Calculated properties

GaAl5P4As2 in Cm, +2% isotropic strain within the (001) plane; DFT (LDA); mean electron mass: 0.24 electron masses
C2H8N2 in P21/c, at a pressure of 2 GPa; DFT (LDA); mean electron mass: 0.57 electron masses
BaHfSb2O8 in C2/m; mBEEF; mean electron mass: 0.51 electron masses
SnGeSTe in Pm, ε_[010] = -3%, uniaxial; vdW-DF-C09 (remark: doubtful: the gap is so narrow that the bands may be inverted); mean electron mass: 0.28 electron masses